r²SCAN+rVV10 gives rock-salt GaN co-doped with 8.33 at.% Be and 8.33 at.% Ti (cation basis) (σ = 0, single SQS configuration, Ga₄₀Be₄Ti₄N₄₈) a mean Bader charge of Ga of 1.76 e, a mean Bader charge of Ti of 2.10 e, a mean Bader charge of Be of 1.74 e and a mean Bader charge of N of -1.78 e. r²SCAN+rVV10 gives rock salt GaN with Be on 25% of the cation sites and Zr on 25% of the cation sites (stress-free, one quasi-random Ga24Be12Zr12N48 cell) a mean Bader charge of Ga of 1.69 e, a mean Bader charge of Zr of 2.38 e, a mean Bader charge of Be of 1.73 e and a mean Bader charge of N of -1.87 e.